compound, space group, system, functional, result, expt.
intermetallic LaPd2Pt2Cd4, "I4/mmm, No. 139", -, GGA-PBEsol, magnetization M 0.0 μB/atom, -
barium palladium fluoride BaPdF6, "R-3m, No. 166", -, r²SCAN, mass density 5.13 g/cm^3; energy relative to the most stable decomposition products -194 meV atom⁻¹; cohesive energy 4.04 eV atom⁻¹, -
intermetallic Pd3Ga, "Pm-3m, No. 221", "wavelength: 633, thickness: 10", r²SCAN, lowest of the three principal plasma energies 5.35 eV; reflectivity R(λ = 633 nm) 62 %; LSPR quality factor −ε′/ε″ (λ = 633 nm) 0.00; lightness in CIE L*a*b* colour space 84; a* value -3; CIE b* 1, -
Li2GeTeO6, "R3, No. 146", -, HSE, magnetization M 0.0 μB/atom, -
Au3InBi2, P3m1, -, r²SCAN, magnetization M 0.0 μB/atom, -
ZrGeSb, "P4/nmm, No. 129", -, r²SCAN, mass density 7.46 g/cm^3; energy relative to the most stable decomposition products -15 meV atom⁻¹; cohesive energy 4.68 eV atom⁻¹; total density of states (TDOS) at E_F 0.32 per eV per atom, -
LaPSe, "P21/m, No. 11", -, "r2SCAN, averaged at 300 K", average effective mass of holes 2.84 m0, -
intermetallic Li5CuIn3, "P3m1, No. 156", -, r²SCAN, solar absorptance of a flat surface 35 %; LSPR quality factor −ε′/ε″ (λ = 300 nm) 1.02; reflectivity R(λ = 300 nm) 64 %; visible light transmittance of a film 10 nm thick 55 %; reflectivity difference ΔR between polarisations at λ = 300 nm 4 points; median-to-maximum ratio of the plasma frequencies along the three principal axes 1, -
Na2SbAsSe4, "P-1, No. 2", -, HSE, computed band gap 1.4 eV, -
half-Heusler NbRuSb, F-43m, temperature: 300, Boltzmann equation in PET-OMAD (on a structure that the potential relaxed and DFT didn't), "phonon mean free path at 50% cumulative lattice thermal conductivity at 300 K (BTE, machine-learning potential) 54.6 nm", -
intermetallic Ba4PtHg3, "P4/mmm, No. 123", -, "r2SCAN+rVV10, from the optical spectrum", intraband plasma frequency 4.05 eV, -
Fe6GeSi, "Fm-3m, No. 225", -, r²SCAN, magnetization M 1.9 μB/atom, -
silver tantalum vanadium oxide Ag2TaVO6, "R3, No. 146", -, DD-r2SCANH with spin-orbit coupling, "bandgap difference (lowest direct − fundamental, DD-r2SCANH) 0.15 eV", -
Sr7Cl2F12, P-6, -, r²SCAN, high-frequency dielectric constant ε_∞ 2.46; minimum optical phonon frequency at q = 0 54 1/cm; highest phonon frequency at Γ with the non-analytical term correction 400 1/cm; average polar-mode frequency ⟨ω⟩ 135 1/cm, -
scandium cobalt silicide ScCoSi, "Pnma, No. 62", -, r²SCAN, width of the photon-energy interval showing hyperbolic behaviour 0.00 eV; lightness in CIE L*a*b* colour space 76; LSPR quality factor −ε′/ε″ (λ = 633 nm) 0.00, -
CuZnSeBr, "Pmmn, No. 59", -, HSE, computed band gap 1.3 eV, -
MgPdS2Cl2, "P-3m1, No. 164", temperature: 300, "Boltzmann equation in PET-MAD, on a structure that the potential relaxed and DFT didn't", "average lattice thermal conductivity at 300 K from the Boltzmann transport equation with a machine-learned potential 26.47 W/mK; BTE-calculated κ_latt in the direction of easiest heat flow at 300 K (ML interatomic potential) 39.65 W/mK; LTC in the most thermally resistive direction at 300 K from the phonon Boltzmann equation with MLIP force constants 0.13 W/mK; highest-to-lowest directional ratio of lattice thermal conductivity κ_l at 300 K obtained by solving the BTE with a machine learning potential (MLP) 298.48; mean lattice contribution to the thermal conductivity at 300 K with all elements monoisotopic (Boltzmann equation, machine-learnt potential) 28.23 W/mK; mean relative phonon linewidth at 300 K (BTE, machine-learning potential) 1.3 %", -
intermetallic KPt3Pb4, "R-3m, No. 166", -, r²SCAN, mass density 9.92 g/cm^3; cohesive energy 3.92 eV atom⁻¹; total density of states (TDOS) at E_F 0.343 per eV per atom, -
Mg2ZnAsN, P4/mmm, -, r²SCAN, E_form -0.6 eV atom⁻¹, -
intermetallic ZnAl3, "Pm-3m, No. 221", -, r²SCAN, E_form 0.0 eV atom⁻¹, -
sodium lead lanthanum fluoride NaPbLaF6, "P3, No. 143", -, r2SCAN+rVV10, E_form -3.6 eV atom⁻¹, -
Hg2(CN2)Cl2, "P21/c, No. 14", -, r²SCAN, magnetization M 0.0 μB/atom, -
hafnium gallium aluminum boride HfGa5Al2B4, "P-3m1, No. 164", -, GGA-PBEsol, mass density 6.44 g/cm^3; total density of states (TDOS) at E_F 0.20 per eV per atom, -
PdBrF, P3m1, -, the Bethe-Salpeter equation (on r2SCAN's bands), Bethe-Salpeter binding energy E_b of the first singlet exciton 0.867 eV; exciton singlet–triplet splitting 361.7 meV, -
LaB2C4, "Cmmm, No. 65", -, GGA-PBEsol, thermal pressure coefficient at 300 K (PBEsol) 1.52 MPa/K, -
PNCl2, "Cmc21, No. 36", -, r2SCAN+D4, E_form -0.8 eV atom⁻¹, P4N4Cl8 (phase not stated): formation enthalpy = -259.2 kcal/mol (relative to white phosphorus)
Bi2Br3Cl3, P-3, -, G0W0 from r2SCAN, computed difference between the direct and fundamental G0W0 band gaps without excitonic effects 0.03 eV, -
strontium calcium silicide Sr5Ca3Si4, "Pm, No. 6", -, r²SCAN, effective mass of electrons 0.27 m0, -
AsTeI, "P3m1, No. 156", -, "r2SCAN, averaged at 300 K", average effective mass of holes 0.55 m0, -
lithium iridium silicide Li2IrSi3, "P63/mmc, No. 194", -, r²SCAN, magnetization M 0.0 μB/atom, -
KVOF4, "P21/c, No. 14", -, r2SCAN+rVV10, magnetization M 0.0 μB/atom, -
TaIr, P4/mmm, -, GGA-PBEsol, thermal pressure coefficient at 300 K (PBEsol) 6.19 MPa/K; PBEsol magnitude of the mean linear thermal expansivity at T = 300 K 7.0 ×10⁻⁶ K⁻¹, -